Simulation summary

m-hafnium(IV) oxide, O site, CN = 4 by HSE06 -> distance between O and its nearest Hf neighbour 2.13 angstrom, bond-stretching force constant k between O and its nearest Hf neighbor 3.8 eV/Å², O–Hf distance to the 2nd nearest Hf atom 2.15 angstrom, k_stretch(O–Hf) for the 2nd closest Hf atom to O 3.6 eV/Å², interatomic distance r(O–Hf) to the 3rd closest Hf atom 2.22 angstrom, O–Hf stretching force constant for the 3rd nearest Hf atom -0.2 eV/Å²